First-principles data

c-In2O3, Al-for-In substitution (Al_In), charge +1, spin 1/2, on the In site with 6 O at a mean 2.19 Å, about C2 symmetry, nucleus: In with 6 O at 2.12 to 2.34 Å, 2.34 Å from the atom with the most spin, mean of 2 alike | HSE06 hybrid DFT (remark: the isotropic part lacks core polarization) | principal ¹¹⁵In hyperfine coupling constant of smallest magnitude: -34.1 MHz | principal ¹¹⁵In hyperfine coupling constant of intermediate magnitude: -34.6 MHz | largest-magnitude principal value of the ¹¹⁵In hyperfine tensor: -38.8 MHz
InGaZnO4 (P2/m, No. 10), H–vacancy complex (H_i–V_In), Ga and Zn ordered in rows, charge -1, spin 1/2, on the In site with 6 O at a mean 2.19 Å, about Cs symmetry, nucleus: In with 6 O at 2.10 to 2.27 Å, 2.23 Å from the atom with the most spin, mean of 2 alike | HSE06 hybrid DFT (remark: the isotropic part lacks core polarization) | principal ¹¹⁵In hyperfine coupling constant of smallest magnitude: -74.7 MHz | principal ¹¹⁵In hyperfine coupling constant of intermediate magnitude: -75.8 MHz | largest-magnitude principal value of the ¹¹⁵In hyperfine tensor: -81.7 MHz